1. zb-GaN:Sr,Si with Sr on 8.33% and Si on 8.33% of cation sites, zero external stress, random alloy modelled by one Ga₄₀Sr₄Si₄N₄₈ SQS: r²SCAN+rVV10 cell volume normalized per cation site 23.44 Å3
2. Sc/W-codoped HfO₂ in the antipolar Pbca phase, 6.25 cation% Sc and 3.12 cation% W, zero external stress, random alloy modelled by one Hf₂₉Sc₂WO₆₄ SQS: r²SCAN+rVV10 cell volume normalized per cation site 32.73 Å3
3. Pca2₁ ZrO₂ with 6.25% Ce on the cation sites, (001) film, +2% biaxial strain, Zr₃₀Ce₂O₆₄ SQS cell, homogeneous polarization switching with polar and spacer layers interchanged: r²SCAN+rVV10 (remark: the band's highest image may be no saddle) V‡ per cation site 35.42 Å3, computed band gap Eg (at the transition state) 2.6 eV
4. Hf₀.₅Zr₀.₅O₂ (polar orthorhombic, No. 29) doped with La and W on 6.25% and 3.12% of the cation sites respectively, fully relaxed at zero stress, one Zr₁₅Hf₁₄La₂WO₆₄ special quasirandom structure, uniform switching path that exchanges the polar and spacer layers: r²SCAN+rVV10 V‡ per cation site 34.36 Å3, computed band gap Eg (at the transition state) 3.1 eV
5. ZrO₂ (polar orthorhombic, No. 29) doped with Si and Ti on 3.12% and 3.12% of the cation sites respectively, zero external stress, random alloy modelled by one Zr₃₀SiTiO₆₄ SQS: r²SCAN+rVV10 (remark: the polar phase is strongly distorted) cell volume normalized per cation site 33.90 Å3, mean polar off-site displacement of the anion sublattice from fluorite 0.176 Å
6. wurtzite GaN with Zn on 8.33% of the cation sites and Hf on 8.33% of the cation sites, (0001) film at 0% biaxial strain, one quasi-random Ga40Zn4Hf4N48 cell, lowest unconstrained path found for polarization reversal in 48 formula units: r²SCAN+rVV10 V‡ per cation site 23.69 Å3, transition-state c/a ratio 1.639, computed band gap Eg (at the transition state) 1.9 eV
7. ZnS, layered hexagonal, buckling suppressed by constraint, Ca dopant on 4.17% of cation sites, zero external stress, random alloy modelled by one Zn₄₆Ca₂S₄₈ SQS: r²SCAN+rVV10 cell volume normalized per cation site 39.64 Å3, axial ratio 1.469
8. vacancy-compensated Y-doped Pca2₁ HfO₂, Y on 12.5% of cation sites and vacancies on 3.12% of O sites, (111) film, in-plane biaxial strain -2%, a single quasi-random Hf₂₈Y₄O₆₂ configuration: r²SCAN+rVV10 cell volume normalized per cation site 33.24 Å3, mean polar off-site displacement of the anion sublattice from fluorite 0.239 Å, average biaxial film stress σf (compressive negative) -6.3 GPa
9. polar orthorhombic (Pca21) ZrO2 with Mg on 6.25% of the cation sites and compensating vacancies on 3.12% of the O sites, (001) film at +2% biaxial strain, one quasi-random Zr30Mg2O62 cell, uniform polarization reversal through the tetragonal structure: r²SCAN+rVV10 (remark: the tetragonal structure is distorted) V‡ per cation site 34.79 Å3, computed band gap Eg (at the transition state) 4.4 eV
10. layered hexagonal phase of Al₀.₇₅Sc₀.₂₅N containing magnesium at 4.17% and hafnium at 4.17% of the cation sites, constrained to stay flat, zero external stress, random alloy modelled by one Al₃₂Sc₁₂Hf₂Mg₂N₄₈ SQS: r²SCAN+rVV10 cell volume normalized per cation site 21.76 Å3, axial ratio 1.251
11. ZnS, layered hexagonal, buckling suppressed by constraint, Cd dopant on 16.7% of cation sites, zero external stress, random alloy modelled by one Zn₄₀Cd₈S₄₈ SQS: r²SCAN+rVV10 cell volume normalized per cation site 40.47 Å3, axial ratio 1.453
12. (Ca, Sn)-codoped AlN in the rocksalt structure (8.33% and 8.33% of cation sites, respectively), zero external stress, random alloy modelled by one Al₄₀Ca₄Sn₄N₄₈ SQS: r²SCAN+rVV10 cell volume normalized per cation site 18.13 Å3
13. wurtzite-type Al₀.₆₇Sc₀.₃₃N with yttrium substituted on 16.7% of the cation sites, (0001) film under +3% biaxial strain, one quasirandom Al₂₄Sc₁₆Y₈N₄₈ supercell, lowest of the unconstrained polarization-reversal paths found, 48 f.u. reversed: r²SCAN+rVV10 V‡ per cation site 25.26 Å3, transition-state c/a ratio 1.353, computed band gap Eg (at the transition state) 2.0 eV
14. polar orthorhombic (Pca21) ZrO2 with Al on 6.25% of the cation sites and compensating vacancies on 1.56% of the O sites, with the dopants filling adjacent cation planes in turn, normal to the polar phase's b axis, stress-free, Zr30Al2O63 cell, uniform polarization reversal through the tetragonal structure: r²SCAN+rVV10 V‡ per cation site 33.77 Å3, computed band gap Eg (at the transition state) 4.3 eV
15. tetragonal (P42/nmc) ZrO₂ co-doped with 6.25 at.% Sr and 12.5 at.% Nb (cation basis), zero external stress, random alloy modelled by one Zr₂₆Nb₄Sr₂O₆₄ SQS: r²SCAN+rVV10 (remark: the tetragonal cell is distorted, and is tetragonal only on average) cell volume normalized per cation site 34.64 Å3